Relaxed structures from a DFT study of SiH3(NMe2) adsorbed on diamond(111), with one H on each top C atom

They can include metastable forms and reference structures, such as a clean host or a free molecule. Learned potentials proposed many of the starting structures, and made any amorphous part.

A slab (C98H41NSi), relaxed in r2SCAN+rVV10 with the first 48 atoms held:
141
Lattice="10.0616 0 0 -5.0308 8.7136 0 0 0 28" pbc="T T F"
H 1.258 0.726 5
H 3.773 0.726 5
H 6.288 0.726 5
H 8.804 0.726 5
H 0 2.905 5
H 2.515 2.905 5
H 5.031 2.905 5
H 7.546 2.905 5
H -1.258 5.083 5
H 1.258 5.083 5
H 3.773 5.083 5
H 6.288 5.083 5
H -2.515 7.261 5
H 0 7.261 5
H 2.515 7.261 5
H 5.031 7.261 5
C 1.258 0.726 6.101
C 3.773 0.726 6.101
C 6.288 0.726 6.101
C 8.804 0.726 6.101
C 0 2.905 6.101
C 2.515 2.905 6.101
C 5.031 2.905 6.101
C 7.546 2.905 6.101
C -1.258 5.083 6.101
C 1.258 5.083 6.101
C 3.773 5.083 6.101
C 6.288 5.083 6.101
C -2.515 7.261 6.101
C 0 7.261 6.101
C 2.515 7.261 6.101
C 5.031 7.261 6.101
C 0 0 6.615
C 2.515 0 6.615
C 5.031 0 6.615
C 7.546 0 6.615
C -1.258 2.178 6.615
C 1.258 2.178 6.615
C 3.773 2.178 6.615
C 6.288 2.178 6.615
C -2.515 4.357 6.615
C 0 4.357 6.615
C 2.515 4.357 6.615
C 5.031 4.357 6.615
C -3.773 6.535 6.615
C -1.258 6.535 6.615
C 1.258 6.535 6.615
C 3.773 6.535 6.615
C 0 0 8.155
C 2.515 0 8.156
C 5.031 0 8.156
C 7.546 0 8.155
C -1.258 2.178 8.155
C 1.258 2.178 8.155
C 3.773 2.178 8.155
C 6.288 2.178 8.155
C -2.515 4.357 8.155
C 0 4.357 8.155
C 2.515 4.357 8.155
C 5.031 4.357 8.155
C -3.773 6.535 8.155
C -1.258 6.535 8.155
C 1.258 6.535 8.155
C 3.773 6.535 8.155
C 0 1.452 8.668
C 2.515 1.452 8.668
C 5.031 1.452 8.668
C 7.546 1.452 8.668
C -1.258 3.63 8.667
C 1.258 3.631 8.668
C 3.773 3.631 8.668
C 6.288 3.631 8.667
C -2.515 5.809 8.668
C 0 5.809 8.668
C 2.515 5.809 8.668
C 5.031 5.809 8.668
C -3.773 7.987 8.668
C -1.258 7.987 8.668
C 1.258 7.987 8.668
C 3.773 7.987 8.668
C 0 1.453 10.215
C 2.515 1.452 10.216
C 5.031 1.452 10.216
C 7.546 1.453 10.215
C -1.258 3.63 10.213
C 1.257 3.63 10.215
C 3.773 3.631 10.216
C 6.289 3.63 10.214
C -2.515 5.809 10.215
C 0 5.809 10.215
C 2.515 5.809 10.215
C 5.031 5.809 10.215
C -3.773 7.988 10.215
C -1.258 7.987 10.216
C 1.258 7.988 10.215
C 3.773 7.988 10.215
C 1.257 0.726 10.703
C 3.773 0.726 10.702
C 6.289 0.726 10.703
C 8.804 0.726 10.702
C 0 2.905 10.702
C 2.515 2.905 10.702
C 5.031 2.905 10.702
C 7.546 2.905 10.702
C -1.258 5.082 10.702
C 1.258 5.083 10.701
C 3.773 5.083 10.702
C 6.288 5.083 10.701
C -2.516 7.261 10.702
C 0 7.261 10.702
C 2.515 7.261 10.702
C 5.031 7.261 10.702
H 1.256 0.727 11.807
H 3.773 0.726 11.807
H 6.29 0.727 11.807
H 8.804 0.725 11.805
H -0.005 2.909 11.806
H 2.514 2.904 11.807
H 5.033 2.904 11.807
H 7.55 2.909 11.806
H -1.257 5.072 11.805
H 1.259 5.082 11.805
H 3.773 5.083 11.807
H 6.287 5.082 11.805
H -2.516 7.262 11.807
H 0 7.262 11.807
H 2.515 7.262 11.807
H 5.031 7.262 11.807
H -2.448 5.528 13.864
H -0.028 5.495 13.87
H -0.069 1.563 14.109
H 7.542 1.599 14.109
N -1.262 3.861 14.323
H 0.83 4.009 14.297
H 6.712 4.066 14.282
C -0.043 4.621 14.533
C -2.461 4.654 14.526
Si 8.776 2.182 14.694
H -2.561 5.02 15.559
H 0.06 4.986 15.566
H 8.771 1.865 16.157

A slab (C98H41NSi), relaxed in r2SCAN+rVV10 with the first 48 atoms held:
141
Lattice="10.0616 0 0 -5.0308 8.7136 0 0 0 28" pbc="T T F"
H 1.258 0.726 5
H 3.773 0.726 5
H 6.288 0.726 5
H 8.804 0.726 5
H 0 2.905 5
H 2.515 2.905 5
H 5.031 2.905 5
H 7.546 2.905 5
H -1.258 5.083 5
H 1.258 5.083 5
H 3.773 5.083 5
H 6.288 5.083 5
H -2.515 7.261 5
H 0 7.261 5
H 2.515 7.261 5
H 5.031 7.261 5
C 1.258 0.726 6.101
C 3.773 0.726 6.101
C 6.288 0.726 6.101
C 8.804 0.726 6.101
C 0 2.905 6.101
C 2.515 2.905 6.101
C 5.031 2.905 6.101
C 7.546 2.905 6.101
C -1.258 5.083 6.101
C 1.258 5.083 6.101
C 3.773 5.083 6.101
C 6.288 5.083 6.101
C -2.515 7.261 6.101
C 0 7.261 6.101
C 2.515 7.261 6.101
C 5.031 7.261 6.101
C 0 0 6.615
C 2.515 0 6.615
C 5.031 0 6.615
C 7.546 0 6.615
C -1.258 2.178 6.615
C 1.258 2.178 6.615
C 3.773 2.178 6.615
C 6.288 2.178 6.615
C -2.515 4.357 6.615
C 0 4.357 6.615
C 2.515 4.357 6.615
C 5.031 4.357 6.615
C -3.773 6.535 6.615
C -1.258 6.535 6.615
C 1.258 6.535 6.615
C 3.773 6.535 6.615
C 0 0 8.155
C 2.515 0 8.156
C 5.031 0 8.155
C 7.546 0 8.155
C -1.258 2.178 8.155
C 1.258 2.178 8.155
C 3.773 2.178 8.155
C 6.288 2.178 8.155
C -2.515 4.357 8.155
C 0 4.357 8.155
C 2.515 4.357 8.155
C 5.031 4.357 8.155
C -3.773 6.535 8.155
C -1.258 6.535 8.155
C 1.258 6.535 8.155
C 3.773 6.535 8.155
C 0 1.452 8.668
C 2.515 1.452 8.668
C 5.031 1.452 8.668
C 7.546 1.452 8.668
C -1.258 3.631 8.668
C 1.258 3.631 8.668
C 3.773 3.631 8.668
C 6.288 3.631 8.668
C -2.516 5.809 8.668
C 0 5.809 8.668
C 2.515 5.809 8.668
C 5.031 5.809 8.668
C -3.773 7.987 8.668
C -1.258 7.987 8.668
C 1.258 7.987 8.668
C 3.773 7.987 8.668
C 0 1.452 10.216
C 2.515 1.452 10.215
C 5.03 1.453 10.215
C 7.546 1.452 10.215
C -1.258 3.631 10.215
C 1.258 3.631 10.215
C 3.773 3.631 10.214
C 6.288 3.631 10.214
C -2.516 5.809 10.215
C 0 5.809 10.215
C 2.515 5.809 10.214
C 5.031 5.809 10.214
C -3.773 7.987 10.215
C -1.258 7.987 10.216
C 1.258 7.987 10.215
C 3.773 7.987 10.215
C 1.258 0.726 10.703
C 3.773 0.726 10.702
C 6.288 0.726 10.701
C 8.803 0.726 10.702
C 0 2.905 10.702
C 2.516 2.905 10.702
C 5.031 2.905 10.703
C 7.545 2.905 10.702
C -1.258 5.083 10.701
C 1.258 5.083 10.702
C 3.773 5.083 10.701
C 6.288 5.083 10.703
C -2.516 7.261 10.702
C 0 7.261 10.702
C 2.515 7.261 10.702
C 5.031 7.261 10.702
H 1.258 0.726 11.807
H 3.773 0.728 11.807
H 6.287 0.725 11.805
H 8.804 0.726 11.807
H 0 2.905 11.807
H 2.517 2.905 11.806
H 5.035 2.909 11.806
H 7.539 2.908 11.806
H -1.258 5.085 11.805
H 1.259 5.083 11.807
H 3.773 5.083 11.804
H 6.287 5.077 11.806
H -2.516 7.26 11.807
H 0 7.261 11.807
H 2.516 7.26 11.807
H 5.031 7.26 11.806
H 7.031 1.798 13.908
H -1.811 3.885 13.909
H 3.627 3.766 14.128
H 4.862 5.882 14.125
H 5.313 1.781 14.317
H -2.642 5.391 14.315
N 6.212 3.676 14.351
C 6.272 2.241 14.563
C 7.491 4.33 14.563
Si 4.761 4.523 14.716
H 6.529 1.973 15.599
H -2.213 4.24 15.6
H 4.487 4.686 16.177

A slab (C98H41NSi), relaxed in r2SCAN+rVV10 with the first 48 atoms held:
141
Lattice="10.0616 0 0 -5.0308 8.7136 0 0 0 28" pbc="T T F"
H 1.258 0.726 5
H 3.773 0.726 5
H 6.288 0.726 5
H 8.804 0.726 5
H 0 2.905 5
H 2.515 2.905 5
H 5.031 2.905 5
H 7.546 2.905 5
H -1.258 5.083 5
H 1.258 5.083 5
H 3.773 5.083 5
H 6.288 5.083 5
H -2.515 7.261 5
H 0 7.261 5
H 2.515 7.261 5
H 5.031 7.261 5
C 1.258 0.726 6.101
C 3.773 0.726 6.101
C 6.288 0.726 6.101
C 8.804 0.726 6.101
C 0 2.905 6.101
C 2.515 2.905 6.101
C 5.031 2.905 6.101
C 7.546 2.905 6.101
C -1.258 5.083 6.101
C 1.258 5.083 6.101
C 3.773 5.083 6.101
C 6.288 5.083 6.101
C -2.515 7.261 6.101
C 0 7.261 6.101
C 2.515 7.261 6.101
C 5.031 7.261 6.101
C 0 0 6.615
C 2.515 0 6.615
C 5.031 0 6.615
C 7.546 0 6.615
C -1.258 2.178 6.615
C 1.258 2.178 6.615
C 3.773 2.178 6.615
C 6.288 2.178 6.615
C -2.515 4.357 6.615
C 0 4.357 6.615
C 2.515 4.357 6.615
C 5.031 4.357 6.615
C -3.773 6.535 6.615
C -1.258 6.535 6.615
C 1.258 6.535 6.615
C 3.773 6.535 6.615
C 0 0 8.155
C 2.515 0 8.155
C 5.031 0 8.155
C 7.546 0 8.155
C -1.258 2.178 8.155
C 1.258 2.178 8.155
C 3.773 2.178 8.155
C 6.288 2.178 8.155
C -2.516 4.357 8.155
C 0 4.357 8.155
C 2.515 4.357 8.155
C 5.031 4.357 8.155
C -3.773 6.535 8.156
C -1.258 6.535 8.156
C 1.258 6.535 8.155
C 3.773 6.535 8.155
C 0 1.452 8.668
C 2.515 1.452 8.668
C 5.031 1.452 8.668
C 7.546 1.452 8.668
C -1.258 3.631 8.667
C 1.257 3.631 8.667
C 3.773 3.631 8.667
C 6.289 3.631 8.668
C -2.516 5.809 8.668
C 0 5.809 8.668
C 2.515 5.809 8.668
C 5.031 5.809 8.668
C -3.773 7.987 8.668
C -1.258 7.987 8.668
C 1.257 7.987 8.668
C 3.773 7.987 8.668
C 0 1.452 10.215
C 2.515 1.453 10.215
C 5.031 1.452 10.215
C 7.546 1.452 10.216
C -1.258 3.631 10.215
C 1.257 3.631 10.214
C 3.773 3.631 10.214
C 6.288 3.631 10.215
C -2.516 5.809 10.216
C 0 5.809 10.215
C 2.515 5.809 10.215
C 5.03 5.809 10.215
C -3.773 7.987 10.216
C -1.258 7.987 10.216
C 1.258 7.987 10.215
C 3.773 7.987 10.215
C 1.258 0.726 10.702
C 3.773 0.726 10.702
C 6.288 0.726 10.702
C 8.804 0.726 10.702
C 0 2.905 10.701
C 2.515 2.905 10.702
C 5.03 2.905 10.701
C 7.546 2.905 10.702
C -1.258 5.083 10.702
C 1.257 5.083 10.703
C 3.773 5.082 10.703
C 6.288 5.083 10.702
C -2.515 7.261 10.703
C 0 7.261 10.703
C 2.515 7.261 10.702
C 5.03 7.261 10.703
H 1.257 0.726 11.807
H 3.773 0.726 11.807
H 6.288 0.725 11.807
H 8.804 0.725 11.807
H -0.001 2.905 11.804
H 2.514 2.913 11.805
H 5.031 2.905 11.805
H 7.546 2.905 11.807
H -1.256 5.083 11.807
H 1.261 5.079 11.806
H 3.769 5.079 11.806
H 6.287 5.083 11.807
H -2.516 7.261 11.807
H 0.001 7.261 11.807
H 2.515 7.262 11.805
H 5.029 7.26 11.807
H 3.622 2.49 13.894
H 1.207 2.557 13.887
H 3.752 6.418 14.135
H 1.303 6.489 14.125
H 4.542 3.936 14.325
H 0.365 4.06 14.286
N 2.458 4.176 14.345
C 1.225 3.437 14.542
C 3.642 3.363 14.558
Si 2.507 5.854 14.716
H 3.725 2.993 15.591
H 1.1 3.084 15.577
H 2.509 6.17 16.178

A slab (C98H41NSi), relaxed in r2SCAN+rVV10 with the first 48 atoms held:
141
Lattice="10.0616 0 0 -5.0308 8.7136 0 0 0 28" pbc="T T F"
H 1.258 0.726 5
H 3.773 0.726 5
H 6.288 0.726 5
H 8.804 0.726 5
H 0 2.905 5
H 2.515 2.905 5
H 5.031 2.905 5
H 7.546 2.905 5
H -1.258 5.083 5
H 1.258 5.083 5
H 3.773 5.083 5
H 6.288 5.083 5
H -2.515 7.261 5
H 0 7.261 5
H 2.515 7.261 5
H 5.031 7.261 5
C 1.258 0.726 6.101
C 3.773 0.726 6.101
C 6.288 0.726 6.101
C 8.804 0.726 6.101
C 0 2.905 6.101
C 2.515 2.905 6.101
C 5.031 2.905 6.101
C 7.546 2.905 6.101
C -1.258 5.083 6.101
C 1.258 5.083 6.101
C 3.773 5.083 6.101
C 6.288 5.083 6.101
C -2.515 7.261 6.101
C 0 7.261 6.101
C 2.515 7.261 6.101
C 5.031 7.261 6.101
C 0 0 6.615
C 2.515 0 6.615
C 5.031 0 6.615
C 7.546 0 6.615
C -1.258 2.178 6.615
C 1.258 2.178 6.615
C 3.773 2.178 6.615
C 6.288 2.178 6.615
C -2.515 4.357 6.615
C 0 4.357 6.615
C 2.515 4.357 6.615
C 5.031 4.357 6.615
C -3.773 6.535 6.615
C -1.258 6.535 6.615
C 1.258 6.535 6.615
C 3.773 6.535 6.615
C 0 0 8.155
C 2.515 0 8.156
C 5.031 0 8.156
C 7.546 0 8.155
C -1.258 2.178 8.155
C 1.258 2.178 8.155
C 3.773 2.178 8.156
C 6.288 2.178 8.155
C -2.515 4.357 8.155
C 0 4.357 8.155
C 2.515 4.357 8.155
C 5.031 4.357 8.155
C -3.773 6.535 8.155
C -1.258 6.535 8.155
C 1.258 6.535 8.155
C 3.773 6.535 8.155
C 0 1.452 8.668
C 2.515 1.452 8.668
C 5.031 1.452 8.668
C 7.546 1.452 8.668
C -1.258 3.631 8.667
C 1.258 3.631 8.668
C 3.773 3.631 8.668
C 6.289 3.631 8.668
C -2.515 5.809 8.668
C 0 5.809 8.668
C 2.516 5.809 8.668
C 5.031 5.809 8.668
C -3.773 7.987 8.668
C -1.258 7.987 8.668
C 1.258 7.987 8.668
C 3.773 7.987 8.668
C 0 1.453 10.215
C 2.515 1.452 10.216
C 5.031 1.452 10.216
C 7.546 1.453 10.215
C -1.258 3.631 10.214
C 1.257 3.631 10.215
C 3.773 3.631 10.216
C 6.289 3.63 10.215
C -2.515 5.809 10.215
C 0 5.809 10.215
C 2.515 5.809 10.215
C 5.031 5.809 10.215
C -3.773 7.987 10.216
C -1.258 7.987 10.216
C 1.258 7.987 10.216
C 3.773 7.987 10.215
C 1.257 0.726 10.702
C 3.773 0.726 10.703
C 6.289 0.726 10.702
C 8.804 0.726 10.701
C -0.001 2.905 10.702
C 2.515 2.905 10.702
C 5.031 2.905 10.703
C 7.547 2.905 10.702
C -1.258 5.082 10.702
C 1.258 5.083 10.701
C 3.773 5.083 10.702
C 6.289 5.083 10.702
C -2.515 7.261 10.703
C 0 7.261 10.702
C 2.516 7.261 10.702
C 5.031 7.261 10.702
H 1.258 0.726 11.807
H 3.773 0.726 11.807
H 6.289 0.728 11.807
H 8.802 0.726 11.805
H -0.009 2.91 11.805
H 2.516 2.904 11.807
H 5.032 2.905 11.807
H 7.552 2.906 11.806
H -1.256 5.077 11.806
H 1.258 5.085 11.804
H 3.773 5.083 11.807
H 6.288 5.083 11.805
H -2.515 7.26 11.807
H -0.001 7.26 11.807
H 2.516 7.261 11.807
H 5.031 7.261 11.807
H -0.148 1.699 13.869
H 0.987 3.832 13.86
H 6.437 3.531 14.113
H -2.474 5.693 14.106
H 8.203 1.613 14.306
N -1.037 3.543 14.324
H 0.101 5.305 14.27
C -0.915 2.112 14.535
C 0.217 4.248 14.52
Si 7.543 4.332 14.695
H -0.63 1.857 15.567
H 0.589 4.176 15.553
H 7.266 4.483 16.158
